Crystal & Case & Functional & Remark & net Bader charge of the gallium atom in the ground state [e] & Bader atomic charge q(Ga) in the core-hole final state, hole charge counted [e] \\
\hline
clean (10$\bar{1}$0) surface of GaN & surface Ga atom (bonded to 3 N, and to Cl of the adsorbate; 0.1 Å below the adsorbate-free surface's top heavy atom) beside reacted AlMe2Cl (split into CH3AlCl (on Ga and N) and CH3 (on Ga)), coverage 1.01 per nm² & r²SCAN on r²SCAN+rVV10 geometries & other products may be lower & 1.58 & 1.86 \\